Simulation summary

Crystal  Space group  Case  Functional  Remark  Result
SrPd4O8  R-3m  +3% biaxial strain in the (0001) plane  AM05  -  energy relative to the unstrained cell 16.94 meV/atom; mean in-plane stress, positive in tension 5.823 GPa
CuInTe2 (copper indium telluride)  #31  +1.5% (001) biaxial strain  PET-OMAD-S (machine-learned potential)  -  energy relative to the unstrained cell 1.620 meV/atom; mean in-plane stress, positive in tension 0.596 GPa
Al3 Ga3 S6 Se2 Te1  #8  +3% (001) biaxial strain  PET-OMAD-S (machine-learned potential)  -  energy relative to the unstrained cell 8.734 meV/atom; mean in-plane stress, positive in tension 1.900 GPa
ordered In0.75Ga0.25P0.25As0.75  #156  -0.75% (0001) biaxial strain  r²SCAN  -  energy relative to the unstrained cell 1.339 meV/atom; mean in-plane stress, positive in tension -1.056 GPa
Cd3 S2 Te1  #8  +4.5% (001) biaxial strain  Stillinger-Weber (force field)  -  energy relative to the unstrained cell 36.20 meV/atom; mean in-plane stress, positive in tension 4.461 GPa
Ag2AsOF5  Imm2  -2% biaxial strain in the (001) plane  SevenNet-l3i5 (machine-learned potential)  -  energy relative to the unstrained cell 2.981 meV/atom; mean in-plane stress, positive in tension -1.309 GPa
epsilon1-copper germanide  #59  +2.4% axial strain along [010] at fixed cross-section  MACE-MPA-0 (machine-learned potential)  -  energy relative to the unstrained cell 3.765 meV/atom; uniaxial stress, positive in tension 3.703 GPa
Cu2 Ga4 V1 Zr1  #99  uniaxial [100] strain of -3%  PET-OMat-S (machine-learned potential)  -  energy relative to the unstrained cell 3.698 meV/atom; uniaxial stress, positive in tension -2.442 GPa
Al1 Co7  #225  +0.8% (001) biaxial strain  SevenNet-l3i5 (machine-learned potential)  -  energy relative to the unstrained cell 0.513 meV/atom; mean in-plane stress, positive in tension 0.904 GPa
MgPt4PdSb  P4/mmm  +1.5% biaxial strain in the (001) plane, other dimensions held  MACE-MPA-0 (machine-learned potential)  -  energy relative to the unstrained cell 7.889 meV/atom; mean in-plane stress, positive in tension 4.685 GPa
Au2 Co2 O6 Te1  #12  +4.5% biaxial strain in (010), no Poisson relaxation  r²SCAN  doubtful  energy relative to the unstrained cell 41.29 meV/atom
ordered Ge0.9Sn0.1  #82  +0.8% (001) biaxial strain  PET-MAD-S 1.6 (machine-learned potential)  -  energy relative to the unstrained cell 0.837 meV/atom; mean in-plane stress, positive in tension 0.707 GPa
Cd1 Hg1 O1 Te1  #81  -0.75% (001) biaxial strain  PBEsol  -  energy relative to the unstrained cell 0.282 meV/atom; mean in-plane stress, positive in tension -0.220 GPa
A15 V3Sn  -  -0.5% (111) biaxial strain  CHGNet 0.3.0 (machine-learned potential)  -  energy relative to the unstrained cell 0.213 meV/atom; mean in-plane stress, positive in tension -0.518 GPa
Sc3CoIn  P63/mmc  -1.6% uniaxial strain along [1-100]  MACE-MPA-0 (machine-learned potential)  -  energy relative to the unstrained cell 1.353 meV/atom; uniaxial stress, positive in tension -1.325 GPa
Pt3 Si3 Ti2 Zr1  #156  +1% (0001) biaxial strain  PET-OMat-S+D3(BJ) (machine-learned potential)  -  energy relative to the unstrained cell 3.304 meV/atom; mean in-plane stress, positive in tension 3.012 GPa
Cl1 I1 Sc1  #1  +1.5% biaxial strain in (001), no Poisson relaxation  r2SCAN+D3(BJ)  -  energy relative to the unstrained cell 2.464 meV/atom; mean in-plane stress, positive in tension 1.087 GPa
Mg1 Mo1 O6 Te1  #18  +3% biaxial strain in (001), no Poisson relaxation  r2SCAN+rVV10  -  energy relative to the unstrained cell 15.50 meV/atom; mean in-plane stress, positive in tension 6.383 GPa
Ta3 W1  #71  [100]–[010] shear strain: +5.4%  EAM (force field)  -  energy relative to the unstrained cell 15.99 meV/atom; shear stress 5.481 GPa
ordered Hf0.5Ti0.5MoN  #6  [001]–[010] shear strain: +6.75%  MACE-MPA-0 (machine-learned potential)  -  energy relative to the unstrained cell 16.08 meV/atom; shear stress 6.081 GPa
defect chalcopyrite cadmium aluminum selenide  #82  +1.6% (001) biaxial strain  PBEsol  -  energy relative to the unstrained cell 1.475 meV/atom; mean in-plane stress, positive in tension 0.612 GPa
In2 Mn1 O6 Sn1  #146  +1.5% (10-10) biaxial strain  PET-OMat-S (machine-learned potential)  -  energy relative to the unstrained cell 3.659 meV/atom; mean in-plane stress, positive in tension 3.022 GPa
Ag2Sn2SiGeSe8  C2  -3% biaxial strain in the (010) plane, other dimensions held  CHGNet 0.3.0 (machine-learned potential)  doubtful: it relaxed to a cell whose proportions differ from the given one's by over 8%  energy relative to the unstrained cell 6.042 meV/atom; mean in-plane stress, positive in tension -1.280 GPa
B1 Pt4 U1  #191  +0.5% (11-20) biaxial strain  PET-OMat-S (machine-learned potential)  -  energy relative to the unstrained cell 0.778 meV/atom; mean in-plane stress, positive in tension 1.516 GPa